crystal & case & theory & atomic-sphere magnetic moment of the TiH group at t = 108.99 fs [Bohr magnetons] & atomic-sphere magnetic moment of the TiH group at t = 138.99 fs [Bohr magnetons] & atomic-sphere magnetic moment of the TiH group at t = 174.99 fs [Bohr magnetons] & atomic-sphere magnetic moment of the TiH group at t = 216.99 fs [Bohr magnetons] \\
\hline
pristine TiN(100) after an uptake of 8.4 H atoms nm⁻² & recoil ejection of TiH from the surface, kick along the outward normal to the group TiH as a whole, which has 4 Ti-N and 1 Ti-H bonds to the surface and whose Ti lies 2.78 Å below the highest atom, 0.71 nm² cell at 0 K, one trajectory after a recoil of 8.8 eV & r²SCAN molecular dynamics & 2.08 & 2.09 & 2.10 & 2.09 \\